Within rev-vdW-DF2, AlClI₂(a) → AlI₂(a) + Cl(a) on IrAl(110)-Al/Ir (remark: further bonds break past the saddle) is found to have a Al-Cl distance in the transition state (breaking bond) of 3.19 Å, a magnitude of the transition state's imaginary frequency (rigid slab) of 50 cm-1, a net Bader charge on the adsorbate in the transition state of 0.10 e and a zero-point correction to the forward barrier of -0.01 eV.

the elementary step AlBrCl₃* → AlBrCl₂* + Cl* on the Al-terminated (110) surface of γ-TiAl was studied in rev-vdW-DF2 (remark: DFT didn't follow the whole path), where its Al-Cl distance in the transition state (breaking bond) equals 2.36 Å, its magnitude of the transition state's imaginary frequency (rigid slab) equals 87 cm-1, its net Bader charge on the adsorbate in the transition state equals -1.16 e and its zero-point correction to the forward barrier equals 0.00 eV.

Within rev-vdW-DF2, the reaction Al(iPr-amd)Cl* → Al(iPr-amd)* + Cl* on Al-terminated θ-CuAl2(001) (iPr-amd: N,N'-diisopropylacetamidinate) is found to have a Al-Cl distance in the transition state (breaking bond) of 2.83 Å, a magnitude of the transition state's imaginary frequency (rigid slab) of 69 cm-1, a net Bader charge on the adsorbate in the transition state of -0.45 e and a zero-point correction to the forward barrier of 0.01 eV.

AlClF₂(a) → AlF₂(a) + Cl(a) on the Al-terminated (110) face of Al₃Ta was studied in rev-vdW-DF2, where its Al-Cl distance in the transition state (breaking bond) equals 5.13 Å, its magnitude of the transition state's imaginary frequency (rigid slab) equals 26 cm-1, its net Bader charge on the adsorbate in the transition state equals -1.23 e and its zero-point correction to the forward barrier equals -0.01 eV.

AlHCl(a) → AlH(a) + Cl(a) on RhAl(110)-Al/Rh was studied in rev-vdW-DF2, where its Al-Cl distance in the transition state (breaking bond) equals 2.71 Å, its magnitude of the transition state's imaginary frequency (rigid slab) equals 80 cm-1, its net Bader charge on the adsorbate in the transition state equals 0.37 e and its zero-point correction to the forward barrier equals -0.01 eV.

Within rev-vdW-DF2, the reaction AlCpCl2* → AlCpCl* + Cl* on Al/Ni-terminated NiAl(110) is found to have a Al-Cl distance in the transition state (breaking bond) of 2.79 Å, a magnitude of the transition state's imaginary frequency (rigid slab) of 46 cm-1, a net Bader charge on the adsorbate in the transition state of -0.38 e and a zero-point correction to the forward barrier of -0.02 eV.

the reaction Al(EtCp)Cl* → Al(EtCp)* + Cl* on Al-terminated RuAl(100) was studied in rev-vdW-DF2, where its Al-Cl distance in the transition state (breaking bond) equals 3.51 Å, its magnitude of the transition state's imaginary frequency (rigid slab) equals 30 cm-1, its net Bader charge on the adsorbate in the transition state equals 0.03 e and its zero-point correction to the forward barrier equals 0.02 eV.

Within rev-vdW-DF2, the reaction AlClI* → AlI* + Cl* on Al/Co-terminated CoAl(110) (remark: the barrier may be far too high, as the path may not begin at the reactant's lowest pose) is found to have a Al-Cl distance in the transition state (breaking bond) of 2.58 Å, a magnitude of the transition state's imaginary frequency (rigid slab) of 61 cm-1, a net Bader charge on the adsorbate in the transition state of 0.16 e and a zero-point correction to the forward barrier of -0.01 eV.

Within rev-vdW-DF2, AlHCl(a) → AlH(a) + Cl(a) on the Al-terminated (110) face of Al₃Ti is found to have a Al-Cl distance in the transition state (breaking bond) of 3.21 Å, a magnitude of the transition state's imaginary frequency (rigid slab) of 67 cm-1, a net Bader charge on the adsorbate in the transition state of -0.90 e and a zero-point correction to the forward barrier of -0.03 eV.